| compound | system | method | remark | r(Ru···O) of the scissile bond in the transition structure [Å] | imaginary frequency of the transition state (magnitude, rigid slab) [cm^-1] | net Bader charge of the adsorbate at the transition state [e] | E_ZPE(TS) − E_ZPE(IS) [eV] |
|---|---|---|---|---|---|---|---|
| elementary step Ru(acac)2(CO)2(ads) → Ru(acac)(CO)2(ads) + acac(ads) on Si-precovered Ru(10-15) (5.9 Si/nm²) | 1.69 nm² cell, acac: acetylacetonate | rev-vdW-DF2 | DFT didn't follow the whole path | 2.16 | 70 | -1.01 | -0.03 |